DFT results

r²SCAN on HSE06 geometries gives Sn on a lattice site next to Pt on a lattice site (SnSi–PtSi) in c-elemental silicon (charge +1, spin 1/2, about Cs symmetry, nucleus: Pt with 3 Si at 2.34 to 2.35 Å and 1 Sn at 2.59 Å, part of the defect, 2.35 Å from the atom with the most spin) (remark: transition-metal guests' couplings missed their lab check; the orbital term is left out, and may be large; in a test radical the isotropic part was over 25% off the all-electron value) an axial component (A∥ − A_iso)/2 of the ¹⁹⁵Pt hyperfine tensor of 245 MHz.